With PBEsol energies in the five-frequency model, we obtain for Sb in a dilute Cu–Sb alloy at 337 °C and +1 GPa (remark: positive pressure is hydrostatic tension) an activation energy of the solute's diffusion of 1.68 eV.

With PBEsol energies in the five-frequency model, we obtain for Hf in Rh at 770 °C and −1.4 GPa (remark: positive pressure is hydrostatic tension) an activation energy of the solute's diffusion of 3.96 eV.